Calculated properties

Calculations on wurtzite GaN with In on 16.7% of the cation sites ((0001) film at -1% biaxial strain, one quasi-random Ga40In8N48 cell) with r2SCAN+rVV10 yield a Q_Bader(Ga), mean of 1.66 e, a Q_Bader(In), mean of 1.57 e and a Q_Bader(N), mean of -1.65 e. With r2SCAN+rVV10, we obtain for antipolar orthorhombic (Pbca) Hf0.5Zr0.5O2 with Ga on 6.25% of the cation sites and compensating vacancies on 1.56% of the O sites (clamped to the polar phase's (111) plane at 0% biaxial strain, in its own lowest orientation, one quasi-random Hf15Zr15Ga2O63 cell) a Q_Bader(Ga), mean of 2.00 e, a Q_Bader(Hf), mean of 2.73 e, a Q_Bader(Zr), mean of 2.68 e and a Q_Bader(O), mean of -1.35 e. Calculations on layered hexagonal (held flat) GaN with Ca on 8.33% of the cation sites and Hf on 8.33% of the cation sites (stress-free, one quasi-random Ga40Ca4Hf4N48 cell) with r2SCAN+rVV10 yield a Q_Bader(Ga), mean of 1.68 e, a Q_Bader(Ca), mean of 1.42 e, a Q_Bader(Hf), mean of 2.38 e and a Q_Bader(N), mean of -1.71 e. Calculations on wurtzite GaN alloyed with Zn and Hf at 12.5% and 12.5% of the cation sites, respectively (fully relaxed, single Ga₃₆Zn₆Hf₆N₄₈ SQS) with r2SCAN+rVV10 yield a Q_Bader(Ga), mean of 1.66 e, a Q_Bader(Hf), mean of 2.33 e, a Q_Bader(Zn), mean of 1.11 e and a Q_Bader(N), mean of -1.67 e. With r2SCAN+rVV10, we obtain for Ca+Zr co-substituted GaN in the zinc blende structure (cation site fractions: Ca 12.5%, Zr 12.5%) (fully relaxed, single Ga₃₆Ca₆Zr₆N₄₈ SQS) a Q_Bader(Ga), mean of 1.62 e, a Q_Bader(Zr), mean of 2.26 e, a Q_Bader(Ca), mean of 1.44 e and a Q_Bader(N), mean of -1.68 e. With r2SCAN+rVV10, we obtain for polar orthorhombic (Pca21) ZrO2 with Ga on 3.12% of the cation sites and Nb on 3.12% of the cation sites (stress-free, one quasi-random Zr30GaNbO64 cell) a Q_Bader(Ga), mean of 2.01 e, a Q_Bader(Zr), mean of 2.69 e, a Q_Bader(Nb), mean of 2.88 e and a Q_Bader(O), mean of -1.34 e. With r2SCAN+rVV10, we obtain for zinc blende GaN with Dy on 33.3% of the cation sites (stress-free, one quasi-random Ga32Dy16N48 cell) a Q_Bader(Ga), mean of 1.60 e, a Q_Bader(Dy), mean of 1.87 e and a Q_Bader(N), mean of -1.69 e. Calculations on Sc-doped rocksalt GaN with 45.8% of the cation sites substituted (fully relaxed, single Ga₂₆Sc₂₂N₄₈ SQS) with r2SCAN+rVV10 yield a Q_Bader(Ga), mean of 1.68 e, a Q_Bader(Sc), mean of 1.91 e and a Q_Bader(N), mean of -1.79 e. With r2SCAN+rVV10, we obtain for Er-doped rocksalt GaN with 33.3% of the cation sites substituted (fully relaxed, single Ga₃₂Er₁₆N₄₈ SQS) a Q_Bader(Ga), mean of 1.62 e, a Q_Bader(Er), mean of 1.96 e and a Q_Bader(N), mean of -1.73 e. Calculations on zinc blende GaN with Ca on 4.17% of the cation sites and Nb on 2.08% of the cation sites (stress-free, one quasi-random Ga45Ca2NbN48 cell) with r2SCAN+rVV10 yield a Q_Bader(Ga), mean of 1.65 e, a Q_Bader(Nb), mean of 2.37 e, a Q_Bader(Ca), mean of 1.43 e and a Q_Bader(N), mean of -1.65 e. Calculations on boron-doped wurtzite GaN (4.17% of cation sites) ((0001) epitaxial film, +3% biaxial strain, alloy modeled by one Ga₄₆B₂N₄₈ SQS) with r2SCAN+rVV10 yield a Q_Bader(Ga), mean of 1.65 e, a Q_Bader(B), mean of 2.17 e and a Q_Bader(N), mean of -1.68 e. Calculations on 25 cation% Sc-doped layered hexagonal GaN (buckling suppressed, dopants filling complete columns parallel to c) (fully relaxed Ga₃₆Sc₁₂N₄₈ supercell) with r2SCAN+rVV10 yield a Q_Bader(Ga), mean of 1.68 e, a Q_Bader(Sc), mean of 1.90 e and a Q_Bader(N), mean of -1.74 e. Calculations on layered hexagonal (held flat) GaN with Nd on 33.3% of the cation sites (stress-free, one quasi-random Ga32Nd16N48 cell) with r2SCAN+rVV10 yield a Q_Bader(Ga), mean of 1.59 e, a Q_Bader(Nd), mean of 1.89 e and a Q_Bader(N), mean of -1.69 e. Calculations on wurtzite GaN alloyed with Ca and Zr at 4.17% and 4.17% of the cation sites, respectively (fully relaxed, single Ga₄₄Ca₂Zr₂N₄₈ SQS) with r2SCAN+rVV10 yield a Q_Bader(Ga), mean of 1.66 e, a Q_Bader(Ca), mean of 1.45 e, a Q_Bader(Zr), mean of 2.31 e and a Q_Bader(N), mean of -1.68 e. Calculations on a random zinc-blende Ga0.75Al0.25Sb alloy with r2SCAN yield a ⟨q_Bader(Ga)⟩ of 0.39 e, a ⟨q_Bader(Al)⟩ of 1.82 e and a ⟨q_Bader(Sb)⟩ of -0.75 e. With r2SCAN+rVV10, we obtain for wurtzite GaN with Li on 4.17% of the cation sites and Nb on 4.17% of the cation sites (stress-free, one quasi-random Ga44Li2Nb2N48 cell) a Q_Bader(Ga), mean of 1.66 e, a Q_Bader(Li), mean of 0.87 e, a Q_Bader(Nb), mean of 2.38 e and a Q_Bader(N), mean of -1.66 e. With r2SCAN+rVV10, we obtain for wurtzite GaN alloyed with Ca and Zr at 16.7% and 16.7% of the cation sites, respectively (fully relaxed, single Ga₃₂Ca₈Zr₈N₄₈ SQS) a Q_Bader(Ga), mean of 1.63 e, a Q_Bader(Ca), mean of 1.45 e, a Q_Bader(Zr), mean of 2.27 e and a Q_Bader(N), mean of -1.71 e. With r2SCAN+rVV10, we obtain for zinc blende GaN with Sc on 50% of the cation sites (stress-free, one quasi-random Ga24Sc24N48 cell) a Q_Bader(Ga), mean of 1.60 e, a Q_Bader(Sc), mean of 1.87 e and a Q_Bader(N), mean of -1.74 e. With r2SCAN+rVV10, we obtain for scandium-doped wurtzite GaN (41.7% of cation sites) ((0001) epitaxial film, -3% biaxial strain, alloy modeled by one Ga₂₈Sc₂₀N₄₈ SQS) a Q_Bader(Ga), mean of 1.64 e, a Q_Bader(Sc), mean of 1.87 e and a Q_Bader(N), mean of -1.74 e. Calculations on w-GaN with Be at 6.25% of the metal sites and charge-balancing vacancies at 2.08% of the N sites (fully relaxed, single Ga₄₅Be₃N₄₇ SQS) with r2SCAN+rVV10 yield a Q_Bader(Ga), mean of 1.66 e, a Q_Bader(Be), mean of 1.73 e and a Q_Bader(N), mean of -1.70 e. With r2SCAN+rVV10, we obtain for scandium-doped wurtzite GaN (4.17% of cation sites) (fully relaxed, single Ga₄₆Sc₂N₄₈ SQS) a Q_Bader(Ga), mean of 1.66 e, a Q_Bader(Sc), mean of 1.90 e and a Q_Bader(N), mean of -1.67 e. With r2SCAN+rVV10, we obtain for GaN with 8.33% cation-site Gd doping in the layered-hexagonal (h-BN-type) phase, layers held planar (εxx = εyy = -3% referred to the wurtzite phase's (0001) plane, one SQS realization, Ga₄₄Gd₄N₄₈) a Q_Bader(Ga), mean of 1.63 e, a Q_Bader(Gd), mean of 1.96 e and a Q_Bader(N), mean of -1.66 e. Calculations on yttrium-doped wurtzite GaN (33.3% of cation sites) ((0001) epitaxial film, +1% biaxial strain, alloy modeled by one Ga₃₂Y₁₆N₄₈ SQS) with r2SCAN+rVV10 yield a Q_Bader(Ga), mean of 1.61 e, a Q_Bader(Y), mean of 1.98 e and a Q_Bader(N), mean of -1.73 e. With r2SCAN+rVV10, we obtain for lanthanum-doped wurtzite GaN (16.7% of cation sites) ((0001) epitaxial film, +2% biaxial strain, alloy modeled by one Ga₄₀La₈N₄₈ SQS) a Q_Bader(Ga), mean of 1.62 e, a Q_Bader(La), mean of 1.87 e and a Q_Bader(N), mean of -1.66 e.